HISS run on H interstitial at Si₃N₄/polar Al₀.₂₅Ga₀.₇₅N interfaces, in the amorphous Si₃N₄ layer adjoining the N face of Al₀.₂₅Ga₀.₇₅N, (0001̄), 5.4 Å away from interface 2, the +1 charge state binding to 1 N, the -1 state to 1 Si (remark: one site in one model; a metastable level in HSE06; includes a wider rearrangement of the stack; not converged with the cell's size; the same calculation in HSE06 missed its lab check) finished: energy of the 0/-1 transition level relative to the valence-band edge of Al₀.₂₅Ga₀.₇₅N = 2.63 eV